Calculated properties

With HSE06, we obtain for Ag3La2NaTe8 (P4mm) a calculated band gap of 0.00 eV.
With r2SCAN+rVV10, we obtain for a neutral Cd vacancy in Ba2CdSe3 (Pnma) (Cd-rich) an E_f of 2.90 eV.
With r2SCAN+U, we obtain for the (100) nickel orthogermanate surface (Fd-3m) (terminated at a different atomic plane) (remark: may be polar) a surface formation energy of 1.70 J/m2.
With r2SCAN, against HSE06's band edges, we obtain for Bi on S's site in Sr2ZnS3 (Pnma) a donor ionisation energy (E_C − E_D) of 2.31 eV, a defect acceptor level above the valence band edge of 1.98 eV and an ionisation energy of the defect's deepest level with respect to the closer band edge of 1.39 eV.
With r2SCAN+rVV10, we obtain for BaBi2Pb2 (R-3m) a shear modulus μ of 18 GPa and an E of 44 GPa.
Calculations on Ti3Zn2Ga (Cmmm) with r²SCAN yield an enthalpy of formation of -0.37 eV atom⁻¹.
With HSE06, we obtain for CGGG (Ia-3d) a calculated minimum vertical gap between the valence and conduction bands of 5.12 eV and a calculated E_g^SOC of 5.12 eV.
With r²SCAN, we obtain for AgGe63 (P-43m) a net spin moment of 0.00 μ_B/atom.
With r2SCAN+U, we obtain for MoO32Sr16V7 (P-1) a net spin moment of 0.00 μ_B/atom.
Calculations on Sc4SeS5 (C2/m) with DD-RSH-CAM with spin-orbit coupling yield a calculated energy by which the lowest direct gap exceeds the band gap with the DD-RSH-CAM functional of 0.00 eV.
With r²SCAN, we obtain for BeCu2GeSe4 (I-42m) a net spin moment of 0.00 μ_B/atom.
With r²SCAN, we obtain for the (111) surface of Cu3GeS4 (I-42m) a surface formation energy of 0.61 J/m2.